LuScTa2O8 (P2, monoclinic), neutral Ta vacancy (site 1 of 2), 24-atom host supercell; LAK; net spin magnetization integrated over the cell 1 μB; maximum spin magnetic moment on a single atom 0.223 μB
BaSr2S3 (P-3m1, trigonal), neutral Ba vacancy, 24-atom host supercell; PBEsol (remark: doubtful: the moment doesn't fit the electron count, so bands are partly filled on this k-mesh); net spin magnetization integrated over the cell 1.661 μB; maximum spin magnetic moment on a single atom 0.180 μB
2H beta-GaSe, Co at the Se position, substitution level 1/16; r2SCAN+rVV10 (remark: doubtful: the moment doesn't fit the electron count, so bands are partly filled on this k-mesh); net spin magnetization integrated over the cell 1.375 μB; maximum spin magnetic moment on a single atom 1.773 μB
LiGaI4 (I-4, tetragonal), Hg at the Ga position, substitution level 1/5; GAM; net spin magnetization integrated over the cell 1 μB; maximum spin magnetic moment on a single atom 0.106 μB
CsPbBr3 (R-3c, rhombohedral), Bi at the Pb position, substitution level 1/6; HSE06 (remark: doubtful); net spin magnetization integrated over the cell 0.500 μB; maximum spin magnetic moment on a single atom 0.117 μB
Cs2MoF6 (P-3m1, trigonal), neutral Cs vacancy, 27-atom host supercell; r²SCAN; net spin magnetization integrated over the cell 5 μB; maximum spin magnetic moment on a single atom 1.030 μB
TaCl4 (C2/m), neutral Cl vacancy (site 3 of 3), 40-atom cell; PBEsol+SOC; net spin magnetization integrated over the cell 0.979 μB; maximum spin magnetic moment on a single atom 0.308 μB; magnitude of the largest atomic orbital magnetic moment 0.102 μB
KAuC2 (P4/mmm, tetragonal), neutral C-on-Au antisite defect, 32-atom host supercell; DD-RSH-CAM; net spin magnetization integrated over the cell 1 μB; maximum spin magnetic moment on a single atom 0.216 μB
Ca2MnSbO6 (C2/m), neutral Mn-on-Ca antisite, 40-atom cell; TASK (remark: not the ground state); net spin magnetization integrated over the cell 21 μB; maximum spin magnetic moment on a single atom 4.648 μB
Al3B2P5 (R3m, rhombohedral), neutral interstitial B, 30-atom host supercell; r²SCAN (remark: doubtful: the moment doesn't fit the electron count, so bands are partly filled on this k-mesh); net spin magnetization integrated over the cell 0.627 μB; maximum spin magnetic moment on a single atom 0.101 μB
RbGdTe4 (P4/nbm, tetragonal), S at the Te position, substitution level 1/16; r²SCAN; net spin magnetization integrated over the cell 28 μB; maximum spin magnetic moment on a single atom 7.087 μB
GeS2 (Fdd2, orthorhombic), Mn at the Ge position (site 1 of 2), substitution level 1/12; GAM; net spin magnetization integrated over the cell 3 μB; maximum spin magnetic moment on a single atom 3.197 μB
MgF2 (Pbcn), Bi substituting for Mg, 1 in 8; PBEsol; net spin magnetization integrated over the cell 1 μB; maximum spin magnetic moment on a single atom 0.311 μB
W2MoVTe8 (P3m1), neutral Te vacancy (site 2 of 8), 36-atom cell; r²SCAN; net spin magnetization integrated over the cell 5 μB; maximum spin magnetic moment on a single atom 1.986 μB
H4MnPO5F (P-1, triclinic), Fe at the Mn position, substitution level 1/4; LDA+U; net spin magnetization integrated over the cell 19 μB; maximum spin magnetic moment on a single atom 4.656 μB
V2OF4 (P-1, triclinic), Sn at the vanadium position, substitution level 1/8; r²SCAN; net spin magnetization integrated over the cell 13 μB; maximum spin magnetic moment on a single atom 1.878 μB